Simulation summary

1. Fe2CaSi2 in I4/mmm: r²SCAN share of sunlight that a flat surface absorbs 48 %, transmittance of daylight through a film 10 nm thick 27 %, plasmonic quality −ε1/ε2 at 633 nm 0.00, reflectance at 633 nm 50 %
2. ThCr2Si2-type Co2LaSi2: r²SCAN share of sunlight that a flat surface absorbs 50 %, transmittance of daylight through a film 200 nm thick 0.00 %, plasmonic quality −ε1/ε2 at 555 nm 0.00, reflectance at 555 nm 44 %
3. Nb3TiS6 in P6_322, wavelength: 920, thickness: 10: r²SCAN share of sunlight that a flat surface absorbs 60 %, transmittance of daylight through a film 10 nm thick 31 %, width of the hyperbolic range of photon energy 0.00 eV, contrast of the reflectance between polarisations at 920 nm 7 points, mean absorption of a small sphere in water from 400 to 700 nm 10.7 μm² per μm³, mean absorption of a small sphere in water from 700 to 1350 nm 2.28 μm² per μm³
4. Cu2HgSnTe4 in I-42m, wavelength: 250, thickness: 10: GGA-PBEsol share of sunlight that a flat surface absorbs 61 %, transmittance of daylight through a film 10 nm thick 39 %, width of the hyperbolic range of photon energy 0.00 eV, contrast of the reflectance between polarisations at 250 nm 6 points
5. Ga2Cr4CN in P-3m1: r²SCAN share of sunlight that a flat surface absorbs 48 %, transmittance of daylight through a film 200 nm thick 0.00 %, plasmonic quality −ε1/ε2 at 555 nm 0.00, reflectance at 555 nm 49 %
6. Fe2ThGe2 in I4/mmm: r²SCAN share of sunlight that a flat surface absorbs 48 %, transmittance of daylight through a film 200 nm thick 0.00 %, plasmonic quality −ε1/ε2 at 555 nm 0.00, reflectance at 555 nm 48 %
7. ZnNiU in P-62m: r²SCAN share of sunlight that a flat surface absorbs 39 %, transmittance of daylight through a film 200 nm thick 0.00 %, plasmonic quality −ε1/ε2 at 555 nm 0.07, reflectance at 555 nm 57 %
8. hexagonal Co2Ge in P6_3/mmc: r²SCAN share of sunlight that a flat surface absorbs 44 %, transmittance of daylight through a film 10 nm thick 27.4 %, plasmonic quality −ε1/ε2 at 555 nm 0.00, reflectance at 555 nm 50 %
9. TiSBr in Pmmn: r2SCAN+D4 share of sunlight that a flat surface absorbs 68 %
10. tiemannite (HgSe), wavelength: 633, thickness: 10: GGA-PBEsol share of sunlight that a flat surface absorbs 66 %, transmittance of daylight through a film 10 nm thick 39 %, width of the hyperbolic range of photon energy 0.00 eV, contrast of the reflectance between polarisations at 633 nm 0 points, redness a* less yellowness b* -7.8
11. Ir6Ba5O18 in Im-3: r²SCAN share of sunlight that a flat surface absorbs 75 %, transmittance of daylight through a film 10 nm thick 73 %, plasmonic quality −ε1/ε2 at 633 nm 0.00, reflectance at 633 nm 26 %, mean ε2 of the transitions between bands from 800 to 2500 nm 8.8, mean absorption of a small sphere in water from 700 to 1350 nm 9.7 μm² per μm³
12. PtMn3 in P6_3/mmc: r²SCAN share of sunlight that a flat surface absorbs 44 %, transmittance of daylight through a film 10 nm thick 20 %, plasmonic quality −ε1/ε2 at 633 nm 0.00, reflectance at 633 nm 54 %, mean ε2 of the transitions between bands from 800 to 2500 nm 30.4, mean absorption of a small sphere in water from 700 to 1350 nm 5.0 μm² per μm³
13. Zn8Mn in I4/mmm: r²SCAN share of sunlight that a flat surface absorbs 21 %, transmittance of daylight through a film 10 nm thick 14 %, plasmonic quality −ε1/ε2 at 250 nm 1.80, reflectance at 250 nm 74 %
14. Al6Fe5 in Immm: r²SCAN share of sunlight that a flat surface absorbs 45 %, transmittance of daylight through a film 10 nm thick 27 %, plasmonic quality −ε1/ε2 at 633 nm 0.05, reflectance at 633 nm 54 %, redness a* less yellowness b* -4.5
15. Fe7W6 mu phase: r²SCAN share of sunlight that a flat surface absorbs 36 %, transmittance of daylight through a film 10 nm thick 15 %, plasmonic quality −ε1/ε2 at 633 nm 0.07, reflectance at 633 nm 62 %, contrast of the reflectance between polarisations at 633 nm 2 points, mean ε2 of the transitions between bands from 800 to 2500 nm 62.0
16. CoFe2B2 in P4/mbm: r²SCAN share of sunlight that a flat surface absorbs 42 %, transmittance of daylight through a film 10 nm thick 23 %, plasmonic quality −ε1/ε2 at 633 nm 0.00, reflectance at 633 nm 53 %, contrast of the reflectance between polarisations at 633 nm 2 points, mean ε2 of the transitions between bands from 800 to 2500 nm 35.2
17. D019 Mn3Ge: r²SCAN share of sunlight that a flat surface absorbs 45 %, transmittance of daylight through a film 10 nm thick 25.2 %, plasmonic quality −ε1/ε2 at 555 nm 0.00, reflectance at 555 nm 49 %
18. CoNiSi in Pnma: r²SCAN share of sunlight that a flat surface absorbs 43 %, transmittance of daylight through a film 10 nm thick 25 %, plasmonic quality −ε1/ε2 at 633 nm 0.00, reflectance at 633 nm 53 %, redness a* less yellowness b* -5.2
19. TiScAs in P4/nmm: r2SCAN+rVV10 share of sunlight that a flat surface absorbs 51 %, transmittance of daylight through a film 10 nm thick 32 %, plasmonic quality −ε1/ε2 at 633 nm 0.00, reflectance at 633 nm 43 %
20. TiSCl in Pmmn: r2SCAN+D4 share of sunlight that a flat surface absorbs 68 %
21. Ag2S in P212121, wavelength: 633, thickness: 10: r²SCAN share of sunlight that a flat surface absorbs 67 %, transmittance of daylight through a film 10 nm thick 44 %, width of the hyperbolic range of photon energy 0.00 eV, contrast of the reflectance between polarisations at 633 nm 3 points
22. Al5Ir6Mg in Immm: r²SCAN share of sunlight that a flat surface absorbs 47 %, transmittance of daylight through a film 200 nm thick 0.00 %, plasmonic quality −ε1/ε2 at 555 nm 0.00, reflectance at 555 nm 44 %, contrast of the reflectance between polarisations at 555 nm 0 points
23. Co7Zr4Ge6 in Im-3m: r²SCAN share of sunlight that a flat surface absorbs 46 %, transmittance of daylight through a film 10 nm thick 18 %, plasmonic quality −ε1/ε2 at 300 nm 0.00, reflectance at 300 nm 49 %
24. FeTaB3 in Cmcm: r²SCAN share of sunlight that a flat surface absorbs 42 %, transmittance of daylight through a film 10 nm thick 20.3 %, plasmonic quality −ε1/ε2 at 555 nm 0.00, reflectance at 555 nm 53 %
25. Sb3Te2 in P-3m1, wavelength: 633, thickness: 10: r²SCAN share of sunlight that a flat surface absorbs 27 %, transmittance of daylight through a film 10 nm thick 9 %, width of the hyperbolic range of photon energy 0.00 eV, contrast of the reflectance between polarisations at 633 nm 1 points
26. Ti3CoSe6 in R-3: r²SCAN share of sunlight that a flat surface absorbs 60 %, transmittance of daylight through a film 10 nm thick 42 %, plasmonic quality −ε1/ε2 at 633 nm 0.00, reflectance at 633 nm 37 %, mean ε2 of the transitions between bands from 800 to 2500 nm 16.0, mean absorption of a small sphere in water from 700 to 1350 nm 7.0 μm² per μm³
27. SnZrSm in P4/nmm: r²SCAN share of sunlight that a flat surface absorbs 51 %, transmittance of daylight through a film 200 nm thick 0.00 %, plasmonic quality −ε1/ε2 at 555 nm 0.00, reflectance at 555 nm 50 %